When an In_Au center in fcc Au (with 6.25% indium) is calculated with WC (remark: doubtful: the k-mesh, or the interpolation on it, may be too coarse), the density of states N(E) averaged over approximately EF ± 0.4 eV is 0.292 states/eV per atom.

When a (11-20) slab of SnLi2N2 (P-3m1) (6.5 Å thick) is calculated with revPBE+D3(BJ), the CBM depth below vacuum is 3.39 eV.

When a (010) slab of B3N2P (Cm) (8.0 Å thick) is calculated with PBE+D3(BJ), the work function φ is 5.49 eV.

We ran HSE on a free-standing 2D crystal of CrVBr6 (remark: doubtful: the cells may be in different spin or electronic states, so their differences needn't come from the stated change) and found that its calculated band gap Eg is 0.79 eV.

When zincblende Si0.5Ge0.5 is calculated with GFN1-xTB (tight binding), the highest phonon frequency at q = 0 for the cell used in the calculation is 331.9 cm^-1 and the mixing enthalpy (reference states: Si and Ge, both in space group Fd-3m) is -50.24 meV per atom.

We ran LDA (VWN) on RhRu2 (C2/c) and found that its density of states N(E) averaged over approximately EF ± 0.2 eV is 0.831 states/eV per atom.

We ran GGA-PBEsol on a neutral v_As center in 2H-GaAs (As-rich limit, 36-atom supercell) and found that its formation energy is 3.06 eV.

When ZrHfAl4O10 (Amm2) is calculated with MACE-MPA-0 (machine-learned potential), the B0 is 160 GPa.

When CuSnO2 (P4/nmm) is calculated with GGA-PBE, the density of states N(E) averaged over approximately EF ± 0.4 eV is 0.327 states/eV per atom.

We ran r²SCAN on a neutral S_i center in ordered CdS0.5Se0.5 (P3m1) (36-atom supercell) and found that its maximum host-atom displacement is 1.109 Å.

When a neutral H vacancy (14-fold site) in La2H5 (I41/amd) (28-atom cell, La-rich) is calculated with DFT-LDA (remark: doubtful: it includes the strain energy of another functional's geometry), the formation energy is -0.43 eV.

We ran vdW-DF-cx on a neutral O_i center in ZrHfSi2O8 (I-4m2) (36-atom supercell) and found that its calculated largest gap near EF is 3.810 eV and its calculated electronic gap between occupied and empty levels is 3.810 eV.

When a (010) slab of Nb2TaC3 (Immm) (8.9 Å thick) is calculated with rev-vdW-DF2 (remark: doubtful: it includes the strain energy of another functional's geometry), the surface energy is 1.89 J m-2.

When Ag (Fm-3m) is calculated with GGA-PBEsol, the unit-cell parameter a is 4.050 Å, the density is 10.79 g/cm3, the mean nearest-neighbour (NN) spacing is 2.864 Å and the average bond length from Ag to its 12 closest atoms is 2.864 Å. As measured, it has a = 4.09 Å (fcc) and a density of 10.5 g/cm³ (bulk).

When PtK2C2 (P-3m1) is calculated with r²SCAN, the average volume per atom is 23.8 Å³ per atom.

When a (010) slab of GeSi2N4 (P21/m) (5.9 Å thick) is calculated with GGA-PBEsol, the E_vac − E_VBM is 6.24 eV.